Crystal	Symmetry	Case	Theory	Remark	Result
3C-silicon carbide	F4̄3m, cubic	B atom occupying a C lattice site, using elemental reference phases for the atomic chemical potentials	HSE06 hybrid DFT	a lower state may be missing; not checked against measurements	midgap formation energy 2.28 eV; energetically most favorable charge state, Fermi level halfway between VBM and CBM -1 e; ΔEf(q = +1) with the Fermi energy at the VBM 2.52 eV; ΔEf(q = 0) with the Fermi energy at the VBM 2.71 eV; ΔEf(q = -1) with the Fermi energy at the VBM 3.40 eV
ferroelectric orthorhombic zirconia	-	interstitial Ru, using elemental reference phases for the atomic chemical potentials	r²SCAN with HSE06 band edges	a lower state may be missing; not checked against measurements	midgap formation energy 4.08 eV; energetically most favorable charge state, Fermi level halfway between VBM and CBM 2 e
yttrium aluminum garnet (YAG)	-	As atom occupying an Al lattice site, Wyckoff site 16a, coordination number 6 with O ligands, mean distance 1.92 Å, each chemical potential equal to the energy per atom of the pure element	HSE06 hybrid DFT	not checked against measurements	midgap formation energy 6.19 eV; energetically most favorable charge state, Fermi level halfway between VBM and CBM 2 e; ΔEf(q = +2) with the Fermi energy at the VBM -0.11 eV; ΔEf(q = 0) with the Fermi energy at the VBM 7.12 eV
ordered In₀.₇₅Al₀.₂₅As	P4̄3m, cubic	La atom occupying an Al lattice site, ordered compound, μi set to the pure elements	r²SCAN+rVV10 with HSE06 band edges	not converged with the cell's size; not checked against measurements	midgap formation energy -0.46 eV; energetically most favorable charge state, Fermi level halfway between VBM and CBM 0.00 e
cubic calcium fluoride	-	H atom occupying a F lattice site, using elemental reference phases for the atomic chemical potentials	r²SCAN with HSE06 band edges	not checked against measurements	midgap formation energy 5.42 eV; energetically most favorable charge state, Fermi level halfway between VBM and CBM 0.00 e
ZnInGaO₄ (indium gallium zinc oxide)	R3m, rhombohedral	interstitial Mg, using elemental reference phases for the atomic chemical potentials	r²SCAN with HSE06 band edges	a lower state may be missing; not checked against measurements	midgap formation energy -2.98 eV; energetically most favorable charge state, Fermi level halfway between VBM and CBM 2 e
CuAu-ordered Ga₀.₅Al₀.₅As	P4̄m2, tetragonal	Li atom occupying a Ga lattice site, ordered compound, μi set to the pure elements	r²SCAN with HSE06 band edges	not checked against measurements	midgap formation energy 0.77 eV; energetically most favorable charge state, Fermi level halfway between VBM and CBM -2 e
hexagonal cadmium sulfide	-	interstitial Al, using elemental reference phases for the atomic chemical potentials	rev-vdW-DF2 with HSE06 band edges	a lower state may be missing; the guest may have taken a host atom's site; an unsure finite-size correction; not checked against measurements	midgap formation energy 0.14 eV; energetically most favorable charge state, Fermi level halfway between VBM and CBM 3 e
ordered In₀.₁₂₅Al₀.₈₇₅N	Cm, monoclinic	B atom occupying an Al lattice site, ordered alloy, Wyckoff position 4b coordinated by 4 N atoms at 1.89 Å on average, using elemental reservoirs	r²SCAN with HSE06 band edges	not checked against measurements	midgap formation energy 2.58 eV; energetically most favorable charge state, Fermi level halfway between VBM and CBM 0.00 e
ZnTe (zinc telluride)	F4̄3m, cubic	O atom occupying a Te lattice site, using elemental reference phases for the atomic chemical potentials	rev-vdW-DF2 with HSE06 band edges	not checked against measurements	midgap formation energy -0.82 eV; energetically most favorable charge state, Fermi level halfway between VBM and CBM 0.00 e
beta-silicon nitride	-	Ba atom occupying a Si lattice site, using elemental reference phases for the atomic chemical potentials	HSE06 hybrid DFT	not checked against measurements	midgap formation energy 6.04 eV; energetically most favorable charge state, Fermi level halfway between VBM and CBM -2 e; ΔEf(q = -1) with the Fermi energy at the VBM 9.58 eV; ΔEf(q = -2) with the Fermi energy at the VBM 11.81 eV
ordered Hf₀.₅Zr₀.₅O₂	P1̄, triclinic	Er atom occupying a Hf lattice site, ordered compound, μi set to the pure elements	rev-vdW-DF2 with HSE06 band edges	the guest's 4f shell is frozen; not checked against measurements	midgap formation energy 0.94 eV; energetically most favorable charge state, Fermi level halfway between VBM and CBM -1 e
rutile TiO2	P42/mnm	Ca on Ti's site, with the pure elements as reservoirs	rev-vdW-DF2 with HSE06 band edges	not checked against measurements	midgap formation energy 2.93 eV; energetically most favorable charge state, Fermi level halfway between VBM and CBM -2 e
rutile tin dioxide	-	interstitial B, using elemental reference phases for the atomic chemical potentials	HSE06 hybrid DFT	a lower state may be missing; not checked against measurements	midgap formation energy -4.12 eV; energetically most favorable charge state, Fermi level halfway between VBM and CBM 3 e; ΔEf(q = +3) with the Fermi energy at the VBM -8.41 eV
HfO₂ (hafnium oxide)	Pca2₁, orthorhombic	Si atom occupying an O lattice site, Wyckoff 4a site with 3 Hf + 1 O neighbours, mean distance 2.21 Å, chemical potentials set to the elemental phases	r²SCAN with HSE06 band edges	an unsure finite-size correction; not checked against measurements	midgap formation energy 7.80 eV; energetically most favorable charge state, Fermi level halfway between VBM and CBM 6 e
antiferroelectric lead zirconate	-	Gd atom occupying a Zr lattice site, using elemental reference phases for the atomic chemical potentials	rev-vdW-DF2 with HSE06 band edges	the guest's 4f shell is frozen; not checked against measurements	midgap formation energy 1.28 eV; energetically most favorable charge state, Fermi level halfway between VBM and CBM -1 e
wurtzite GaN	P63mc	interstitial O, with the pure elements as reservoirs	r²SCAN with HSE06 band edges	a lower state may be missing; not checked against measurements	midgap formation energy 1.82 eV; energetically most favorable charge state, Fermi level halfway between VBM and CBM 0.00 e
zinc-blende gallium antimonide	-	Al atom occupying a Ga lattice site, using elemental reference phases for the atomic chemical potentials	HSE06 hybrid DFT	an unsure finite-size correction; not checked against measurements	midgap formation energy -0.05 eV; energetically most favorable charge state, Fermi level halfway between VBM and CBM 0.00 e; ΔEf(q = 0) with the Fermi energy at the VBM -0.05 eV
zinc-blende boron arsenide	-	C atom occupying a B lattice site, using elemental reference phases for the atomic chemical potentials	r²SCAN with HSE06 band edges	not checked against measurements	midgap formation energy 2.80 eV; energetically most favorable charge state, Fermi level halfway between VBM and CBM 1 e
wurtzite CdSe	P63mc	Gd on Cd's site, with the pure elements as reservoirs	rev-vdW-DF2 with HSE06 band edges	the guest's 4f shell is frozen; not checked against measurements	midgap formation energy -2.60 eV; energetically most favorable charge state, Fermi level halfway between VBM and CBM 1 e
hexagonal boron nitride	-	In atom occupying a B lattice site, using elemental reference phases for the atomic chemical potentials	rev-vdW-DF2 with HSE06 band edges	not converged with the cell's size; not checked against measurements	midgap formation energy 7.34 eV; energetically most favorable charge state, Fermi level halfway between VBM and CBM 0.00 e
FeSi-type RuSi	P213	interstitial Al, with the pure elements as reservoirs	rev-vdW-DF2 with HSE06 band edges	an unsure finite-size correction; a lower state may be missing; not checked against measurements	midgap formation energy 4.33 eV; energetically most favorable charge state, Fermi level halfway between VBM and CBM 2 e
ferroelectric LiNbO3	R3c	W on Nb's site, with the pure elements as reservoirs	rev-vdW-DF2 with HSE06 band edges	not checked against measurements	midgap formation energy 1.08 eV; energetically most favorable charge state, Fermi level halfway between VBM and CBM 1 e
Pb₂ZrTiO₆ (PZT 50/50)	R3m, rhombohedral	Nb atom occupying a Zr lattice site, using elemental reference phases for the atomic chemical potentials	r²SCAN with HSE06 band edges	not checked against measurements	midgap formation energy 1.30 eV; energetically most favorable charge state, Fermi level halfway between VBM and CBM 1 e